Calculated properties

amorphous Si75Y25 oxynitride with 40% N was studied in r²SCAN with HSE06's shift (remark: a learned potential made the glass), where its calculated Tauc gap equals 4.82 eV and its n (λ = 633 nm) equals 1.830.
non-crystalline Si0.62Al0.3Zn0.08O1.77 was studied in r²SCAN with HSE06's shift (remark: a learned potential made the glass), where its calculated Tauc gap equals 5.84 eV and its n (λ = 633 nm) equals 1.539.
Within r²SCAN with HSE06's shift, non-crystalline In0.16Ge0.32Se0.52 (remark: a learned potential made the glass; this method failed a lab check: Tauc gap, between like materials) is found to have a calculated Tauc gap of 0.969 eV.
Within r²SCAN with HSE06's shift, non-crystalline Zr0.53Pb0.24Bi0.23O1.645 (remark: a learned potential made the glass) is found to have a calculated Tauc gap of 3.42 eV and a n (λ = 633 nm) of 2.248.